- Li2NiSi (F-43m, No. 216): DFT-r2SCAN shear modulus 58 GPa, Young's modulus 143 GPa
- YBiPoSe2 (R3m, No. 160): optB86b-vdW energy of formation -1.06 eV per atom
- NaMg3InTe5 (P3m1): r2SCAN+rVV10 net moment 0.00 μB per atom
- tellurium chloropentafluoride (TeClF5) (P2_1, No. 4): r2SCAN+D4 density 3.45 g/cm³, energy above competing phases 7 meV/atom
- disodium hexahydroxoplatinate (Na2Pt(OH)6) (P-3, No. 147): r2SCAN+rVV10 density 4.37 g/cm³, energy above competing phases -34 meV/atom, cohesive energy 3.86 eV/atom
- Li3AlS3 (C222_1, No. 20): DFT-HSE06 theoretical band gap 4.37 eV
- RaBa3Nb2O9 (P3, No. 143): DFT-PBEsol volume 16.6 Å³ per atom
- Hf2ZrS6 (P-31m, No. 162): r2SCAN+rVV10 density 5.25 g/cm³, energy above competing phases 0 meV/atom, cohesive energy 6.00 eV/atom
- KNa2Bi (Fm-3m, No. 225): DFT-PBE density 3.86 g/cm³, energy above competing phases 0 meV/atom, cohesive energy 1.79 eV/atom, states at Fermi level 0.00 per eV per atom
- hcp Re (P63/mmc), no spin: DFT-r2SCAN energy of formation 0.00 eV per atom
- triboron silicide (SiB3) (P2/m, No. 10): DFT-r2SCAN net moment 0.00 μB per atom
- Ba2YO2(AsO4) (Amm2, No. 38): DFT-HSE06 net moment 0.00 μB per atom
- tetragonal lithium ytterbium tetrafluoride: DFT-HSE06 theoretical band gap 6.68 eV
- BaGd2F8 (C2/m, No. 12): DFT-r2SCAN (remark: the magnetic order is undecided) net moment 0.00 μB per atom
- HoScO2Br2 (P2/c, No. 13): DFT-HSE06 (remark: 4f levels left out) theoretical band gap 4.56 eV
- CuU3O10 (P-1, No. 2): DFT-r2SCAN net moment 0.00 μB per atom
- BeCoF4 (Cmcm, No. 63): r2SCAN+U net moment 0.00 μB per atom
- Ni3C (R-3c): DFT-r2SCAN net moment 0.00 μB per atom
- MoNiAs (Pnma, No. 62): DFT-PBE shear modulus 56 GPa, Young's modulus 154 GPa
- VNBr2 (C2/m, No. 12): r2SCAN+rVV10 volume 22.7 Å³ per atom
- rhenium(IV) fluoride (ReF4) (P2/c, No. 13): DFT-r2SCAN theoretical least direct gap 2.29 eV
- Ag2P2O7 (C2/m, No. 12): DFT-r2SCAN net moment 0.00 μB per atom
- TlLuTa2O8 (C2, No. 5): DFT-HSE06 theoretical band gap 3.41 eV
- NiCu2ZnSb2 (R3m): DFT-r2SCAN density 8.01 g/cm³, energy above competing phases 57 meV/atom, cohesive energy 3.25 eV/atom, states at Fermi level 0.35 per eV per atom
- K2P2S6 (Immm): r2SCAN+rVV10 net moment 0.00 μB per atom
- MnFeCo4Si2 (P4/mmm): DFT-PBE density 7.48 g/cm³, energy above competing phases -5 meV/atom, cohesive energy 5.15 eV/atom, states at Fermi level 0.25 per eV per atom
- MnPt(CN)3 (C2/m): DFT-r2SCAN largest atomic moment 3.96 μB, magnetisation 0.00 T, size of the spin polarisation at Fermi level 0.0 %, lead of parallel spins over the best other order -31 meV per magnetic atom
- titanium monosilicide (TiSi) (Cmmm, No. 65): DFT-r2SCAN net moment 0.00 μB per atom
- K2LaIrO6 (Fm-3m, No. 225): DFT-r2SCAN largest atomic moment 0.69 μB, magnetisation 0.00 T, size of the spin polarisation at Fermi level 0.0 %, lead of parallel spins over the best other order -20 meV per magnetic atom
- sodium lanthanum disulfide (NaLaS2) (P6_3mc, No. 186): DFT-r2SCAN electronic permittivity by r2SCAN 4.72
- ScMg5Pt6Sn3 (P31m, No. 157): DFT-PBE energy of formation -0.78 eV per atom
- caesium tetrachloroferrate(III) (CsFeCl4) (P2_1/c, No. 14): r2SCAN+U+rVV10 largest atomic moment 4.00 μB, magnetisation 0.00 T, lead of parallel spins over the best other order -115 meV per magnetic atom